Simulation summary

r2SCAN, for the best-conducting or the mean polarisation predicts that ZnAl5 (P4/mmm) has a ħω_p of the lowest plasmon (most conductive polarisation or polarisation average) of 15.60 eV.
r2SCAN, for the best-conducting or the mean polarisation gives Ba3Al3Si2 (Cmcm) (remark: above a zero of ε1 at 0.69 eV that is too damped to count) a ħω_p of the lowest plasmon (most conductive polarisation or polarisation average) of 10.85 eV.
r2SCAN, for the best-conducting or the mean polarisation predicts that tetragonal Ti<sub>5</sub>Ru (P4/mmm) (remark: above a zero of ε1 at 1.45 eV that is too damped to count) has a ħω_p of the lowest plasmon (most conductive polarisation or polarisation average) of 15.99 eV.
r2SCAN, for the best-conducting or the mean polarisation predicts that Sc3TiPd4 (P4/mmm) (remark: above a zero of ε1 at 2.30 eV that is too damped to count) has a ħω_p of the lowest plasmon (most conductive polarisation or polarisation average) of 10.80 eV.
r2SCAN+rVV10, for the best-conducting or the mean polarisation gives rhombohedral CaAu<sub>8</sub>Bi<sub>3</sub> (R3m) (remark: above a zero of ε1 at 0.23 eV that is too damped to count) a ħω_p of the lowest plasmon (most conductive polarisation or polarisation average) of 11.42 eV.
r2SCAN, for the best-conducting or the mean polarisation predicts that tetragonal SrY<sub>8</sub>Co<sub>4</sub> (I4/m) (remark: above a zero of ε1 at 0.42 eV that is too damped to count) has a ħω_p of the lowest plasmon (most conductive polarisation or polarisation average) of 11.16 eV.
r2SCAN+rVV10, for the best-conducting or the mean polarisation gives Pt2GaSb (P-6m2) (remark: above a zero of ε1 at 3.52 eV that is too damped to count) a ħω_p of the lowest plasmon (most conductive polarisation or polarisation average) of 15.71 eV.
r2SCAN, for the best-conducting or the mean polarisation gives Ni5Si (Cmmm) (remark: above a zero of ε1 at 4.23 eV that is too damped to count) a ħω_p of the lowest plasmon (most conductive polarisation or polarisation average) of 18.87 eV.
r2SCAN, for the best-conducting or the mean polarisation predicts that hexagonal Zr<sub>5</sub>Si<sub>3</sub>C (P6<sub>3</sub>/mcm) (remark: above a zero of ε1 at 1.00 eV that is too damped to count) has a ħω_p of the lowest plasmon (most conductive polarisation or polarisation average) of 17.62 eV.
r2SCAN, for the best-conducting or the mean polarisation gives DyTh3Pd12 (P-3m1) (remark: above a zero of ε1 at 0.76 eV that is too damped to count) a ħω_p of the lowest plasmon (most conductive polarisation or polarisation average) of 10.78 eV.
r2SCAN+rVV10, for the best-conducting or the mean polarisation predicts that rhombohedral Ni<sub>8</sub>P<sub>3</sub> (R-3c) (remark: above a zero of ε1 at 0.85 eV that is too damped to count) has a ħω_p of the lowest plasmon (most conductive polarisation or polarisation average) of 22.01 eV.
r2SCAN, for the best-conducting or the mean polarisation gives hexagonal Lu<sub>2</sub>CoAl<sub>3</sub> (P6<sub>3</sub>/mmc) (remark: above a zero of ε1 at 0.43 eV that is too damped to count) a ħω_p of the lowest plasmon (most conductive polarisation or polarisation average) of 15.85 eV.
r2SCAN, for the best-conducting or the mean polarisation gives Sc2ZrN3 (C2/m) a ħω_p of the lowest plasmon (most conductive polarisation or polarisation average) of 2.02 eV.
r2SCAN, for the best-conducting or the mean polarisation gives L21 Cu<sub>2</sub>MnAl (remark: above a zero of ε1 at 2.41 eV that is too damped to count) a ħω_p of the lowest plasmon (most conductive polarisation or polarisation average) of 15.16 eV.
r2SCAN+rVV10, for the best-conducting or the mean polarisation predicts that ThSn2 (Cmcm) (remark: above a zero of ε1 at 2.32 eV that is too damped to count) has a ħω_p of the lowest plasmon (most conductive polarisation or polarisation average) of 14.02 eV.
r2SCAN+rVV10, for the best-conducting or the mean polarisation gives Sr2Ni (C2/m) a ħω_p of the lowest plasmon (most conductive polarisation or polarisation average) of 5.76 eV.
r2SCAN, for the best-conducting or the mean polarisation predicts that Cr3Si-type V<sub>3</sub>As (remark: above a zero of ε1 at 0.31 eV that is too damped to count) has a ħω_p of the lowest plasmon (most conductive polarisation or polarisation average) of 21.38 eV.
r2SCAN, for the best-conducting or the mean polarisation predicts that orthorhombic ScReSi (Pnma) (remark: above a zero of ε1 at 0.66 eV that is too damped to count) has a ħω_p of the lowest plasmon (most conductive polarisation or polarisation average) of 19.73 eV.
r2SCAN, for the best-conducting or the mean polarisation predicts that CrB-type tantalum monoboride (remark: above a zero of ε1 at 2.73 eV that is too damped to count) has a ħω_p of the lowest plasmon (most conductive polarisation or polarisation average) of 23.25 eV.
r2SCAN, for the best-conducting or the mean polarisation gives tetragonal CaAl<sub>4</sub> (I4/mmm) (remark: above a zero of ε1 at 1.47 eV that is too damped to count) a ħω_p of the lowest plasmon (most conductive polarisation or polarisation average) of 13.46 eV.
r2SCAN, for the best-conducting or the mean polarisation gives tetragonal Co<sub>4</sub>Be<sub>3</sub>B (P4/mmm) (remark: above a zero of ε1 at 1.69 eV that is too damped to count) a ħω_p of the lowest plasmon (most conductive polarisation or polarisation average) of 17.55 eV.
r2SCAN, for the best-conducting or the mean polarisation gives trigonal Bi<sub>4</sub>AsTe<sub>7</sub> (P-3m1) (remark: above a zero of ε1 at 0.27 eV that is too damped to count) a ħω_p of the lowest plasmon (most conductive polarisation or polarisation average) of 6.07 eV.
r2SCAN+rVV10, for the best-conducting or the mean polarisation gives monoclinic Hf<sub>2</sub>Te (C2/m) (remark: above a zero of ε1 at 1.48 eV that is too damped to count) a ħω_p of the lowest plasmon (most conductive polarisation or polarisation average) of 18.56 eV.
r2SCAN, for the best-conducting or the mean polarisation gives orthorhombic Hf<sub>2</sub>ZrCo<sub>2</sub>Si<sub>3</sub> (Cmcm) (remark: above a zero of ε1 at 0.65 eV that is too damped to count) a ħω_p of the lowest plasmon (most conductive polarisation or polarisation average) of 19.07 eV.